Computed values

DFT (r2SCAN) gives TiVPt2 (space group P4/mmm) an average net Bader charge per Ti atom of 1.39 e, an average net Bader charge per V atom of 1.15 e and an average net Bader charge per Pt atom of -1.27 e. r2SCAN+rVV10 predicts that RbAgZrBr6 (space group P-31c) has an average net Bader charge per Rb atom of 0.86 e, an average net Bader charge per Ag atom of 0.55 e, an average net Bader charge per Zr atom of 2.29 e and an average net Bader charge per Br atom of -0.62 e. DFT (r2SCAN) gives ZnSb2O6 (space group P42/mnm) an average net Bader charge per Zn atom of 1.44 e, an average net Bader charge per Sb atom of 3.11 e and an average net Bader charge per O atom of -1.28 e. r2SCAN+rVV10 predicts that CaIn2SnCl6 (space group R3) has an average net Bader charge per Ca atom of 1.60 e, an average net Bader charge per In atom of 0.80 e, an average net Bader charge per Sn atom of 1.36 e and an average net Bader charge per Cl atom of -0.76 e. DFT (r2SCAN) predicts that Nd2S3 (space group Pnma) has an average net Bader charge per Nd atom of 1.96 e and an average net Bader charge per S atom of -1.30 e. DFT (r2SCAN) predicts that ZrSi2 (space group Cmcm) has an average net Bader charge per Zr atom of 1.43 e and an average net Bader charge per Si atom of -0.71 e. DFT (r2SCAN) gives LaSnSi (space group Cmcm) an average net Bader charge per La atom of 1.43 e, an average net Bader charge per Sn atom of -0.49 e and an average net Bader charge per Si atom of -0.95 e. DFT (r2SCAN) predicts that Zr2CrZn (space group P4/mmm) has an average net Bader charge per Zr atom of 1.01 e, an average net Bader charge per Cr atom of -0.91 e and an average net Bader charge per Zn atom of -1.11 e. DFT (r2SCAN) gives Fe11Ge5 (space group P4/mmm) an average net Bader charge per Fe atom of 0.18 e and an average net Bader charge per Ge atom of -0.40 e. DFT (r2SCAN) predicts that Hg3CrO4S2 (space group P2_1/c) has an average net Bader charge per Hg atom of 0.81 e, an average net Bader charge per Cr atom of 2.17 e, an average net Bader charge per O atom of -0.93 e and an average net Bader charge per S atom of -0.43 e. DFT (r2SCAN) gives VPt12Sn3 (space group P4/mmm) an average net Bader charge per V atom of 1.45 e, an average net Bader charge per Pt atom of -0.43 e and an average net Bader charge per Sn atom of 1.23 e. DFT (r2SCAN) predicts that Pt9Cu2Au (space group P4/mmm) has an average net Bader charge per Pt atom of -0.12 e, an average net Bader charge per Cu atom of 0.51 e and an average net Bader charge per Au atom of 0.06 e. r2SCAN+rVV10 predicts that La4PtPSe2 (space group P2/m) has an average net Bader charge per La atom of 1.62 e, an average net Bader charge per Pt atom of -1.81 e, an average net Bader charge per P atom of -1.83 e and an average net Bader charge per Se atom of -1.41 e. r2SCAN+U predicts that cubic LaNiO3 has an average net Bader charge per La atom of 2.18 e, an average net Bader charge per Ni atom of 1.46 e and an average net Bader charge per O atom of -1.21 e. DFT (r2SCAN) predicts that CaAgAl (space group Pnma) has an average net Bader charge per Ca atom of 1.36 e, an average net Bader charge per Ag atom of -1.72 e and an average net Bader charge per Al atom of 0.36 e. DFT (r2SCAN) predicts that Sc8CoAg2 (space group C2/m) has an average net Bader charge per Sc atom of 1.21 e, an average net Bader charge per Co atom of -3.63 e and an average net Bader charge per Ag atom of -3.01 e. DFT (r2SCAN) gives AuGaSn (space group F-43m) an average net Bader charge per Au atom of -1.05 e, an average net Bader charge per Ga atom of 0.43 e and an average net Bader charge per Sn atom of 0.62 e. r2SCAN+rVV10 predicts that C8H8O14P2Sn4 (space group P2_1/c) has an average net Bader charge per Sn atom of 1.49 e, an average net Bader charge per H atom of 0.06 e, an average net Bader charge per C atom of 0.69 e, an average net Bader charge per P atom of 3.67 e and an average net Bader charge per O atom of -1.38 e. DFT (r2SCAN) predicts that Zr6NbPd5 (space group Immm) has an average net Bader charge per Zr atom of 1.38 e, an average net Bader charge per Nb atom of -0.70 e and an average net Bader charge per Pd atom of -1.51 e. r2SCAN+rVV10 predicts that Ba8PtO2 (space group C2/m) has an average net Bader charge per Ba atom of 0.61 e, an average net Bader charge per Pt atom of -1.90 e and an average net Bader charge per O atom of -1.49 e. DFT (r2SCAN) gives Ca8LaPd6 (space group R-3) an average net Bader charge per Ca atom of 1.28 e, an average net Bader charge per La atom of 1.33 e and an average net Bader charge per Pd atom of -1.92 e. r2SCAN+U predicts that MgMn4O8 (space group Imm2) has an average net Bader charge per Mg atom of 1.76 e, an average net Bader charge per Mn atom of 1.90 e and an average net Bader charge per O atom of -1.17 e. DFT (r2SCAN) gives Mn12Zn4CN3 (space group P4/mmm) an average net Bader charge per Mn atom of 0.72 e, an average net Bader charge per Zn atom of -0.46 e, an average net Bader charge per C atom of -1.68 e and an average net Bader charge per N atom of -1.69 e. DFT (r2SCAN) predicts that LaAcNi2Sb2 (space group P-3m1) has an average net Bader charge per La atom of 1.54 e, an average net Bader charge per Ac atom of 1.68 e, an average net Bader charge per Ni atom of -0.56 e and an average net Bader charge per Sb atom of -1.05 e. DFT (r2SCAN) predicts that La2Pd4AlGe3 (space group P-4m2) has an average net Bader charge per La atom of 1.60 e, an average net Bader charge per Pd atom of -1.06 e, an average net Bader charge per Al atom of 1.47 e and an average net Bader charge per Ge atom of -0.14 e. r2SCAN+rVV10 predicts that Cs3NaNp2Te6 (space group C2/m) has an average net Bader charge per Cs atom of 0.76 e, an average net Bader charge per Na atom of 0.86 e, an average net Bader charge per Np atom of 1.74 e and an average net Bader charge per Te atom of -1.10 e. DFT (r2SCAN) predicts that MgTi2W (space group P4/mmm) has an average net Bader charge per Ti atom of 0.69 e and an average net Bader charge per W atom of -2.26 e. DFT (r2SCAN) predicts that LaAu3Zn (space group Pnma) has an average net Bader charge per La atom of 1.69 e, an average net Bader charge per Au atom of -0.68 e and an average net Bader charge per Zn atom of 0.34 e. r2SCAN+U gives BaCu2Ge3O9·H2O (space group Cmcm) an average net Bader charge per Ba atom of 1.69 e, an average net Bader charge per Cu atom of 1.23 e, an average net Bader charge per Ge atom of 2.50 e, an average net Bader charge per O atom of -1.29 e and an average net Bader charge per H atom of 0.63 e. r2SCAN+rVV10 predicts that C12H14IN6O2S (space group P-1) has an average net Bader charge per C atom of 0.27 e, an average net Bader charge per H atom of 0.32 e, an average net Bader charge per O atom of -1.39 e, an average net Bader charge per N atom of -1.29 e, an average net Bader charge per S atom of 3.51 e and an average net Bader charge per I atom of -0.71 e. DFT (r2SCAN) gives Ti2VZn (space group P4/mmm) an average net Bader charge per Ti atom of 0.92 e, an average net Bader charge per V atom of -0.68 e and an average net Bader charge per Zn atom of -1.16 e. DFT (r2SCAN) predicts that SrPt6Ga12 (space group R-3m) has an average net Bader charge per Sr atom of 1.41 e, an average net Bader charge per Pt atom of -1.17 e and an average net Bader charge per Ga atom of 0.46 e.